SnSSe, two-dimensional crystal | RPBE (remark: doubtful) | valence band maximum below the vacuum level 6.08 eV
SnGeBi4Se8, sheet | SCAN (remark: doubtful) | valence band maximum below the vacuum level 5.85 eV
AlSe, two-dimensional crystal, -0.75% uniaxial strain along the shortest lattice vector | PBEsol+D3(BJ) | valence band maximum below the vacuum level 5.15 eV
PbBr2, sheet | r²SCAN | valence band maximum below the vacuum level 7.27 eV
GaInS2, two-dimensional crystal | GGA-PBE (remark: doubtful) | valence band maximum below the vacuum level 6.09 eV
TiHf3S8, two-dimensional crystal, biaxial in-plane strain ε = +1% | GGA-PBEsol | valence band maximum below the vacuum level 6.22 eV
MoWSe4, two-dimensional crystal, biaxial in-plane strain ε = +2.4% | GGA-PBEsol | valence band maximum below the vacuum level 5.37 eV
InTe, sheet, +0.5% biaxial strain in its plane | GGA-PBE | valence band maximum below the vacuum level 5.40 eV
BiSbI6, two-dimensional crystal | GGA-PBEsol | valence band maximum below the vacuum level 6.22 eV
InSe, two-dimensional crystal | HSE06 | valence band maximum below the vacuum level 6.45 eV
GeSSe, two-dimensional crystal | r²SCAN (remark: doubtful) | valence band maximum below the vacuum level 6.35 eV
Ga2SeS, two-dimensional crystal, biaxial in-plane strain ε = +1% | HSE06@PBE (remark: doubtful) | valence band maximum below the vacuum level 6.35 eV
GaAs, sheet | r2SCAN+D4 | valence band maximum below the vacuum level 5.39 eV
ZrSnS4, sheet | GGA-PBEsol | valence band maximum below the vacuum level 6.54 eV
GeSnSe4, two-dimensional crystal, biaxial in-plane strain ε = +3.2% | PBE0@PBE | valence band maximum below the vacuum level 6.96 eV
GaInSe2, two-dimensional crystal | PBE+SOC (remark: doubtful) | valence band maximum below the vacuum level 5.69 eV